DFT results

Within r2SCAN, substitutional fluorine on the phosphorus site in cubic AlGa3P4 [P-43m] (alloy with an ordered atomic arrangement) is found to have a distance from the F atom to its nearest neighbour, Al (charge +2) of 1.76 Å, a displacement of the F atom from the lattice site (charge +2) of 0.53 Å, a distance from the F atom to its nearest neighbour, Al (charge 0) of 1.80 Å, a displacement of the F atom from the lattice site (charge 0) of 1.14 Å, a distance from the F atom to its nearest neighbour, Al (charge -2) of 1.71 Å and a displacement of the F atom from the lattice site (charge -2) of 1.22 Å.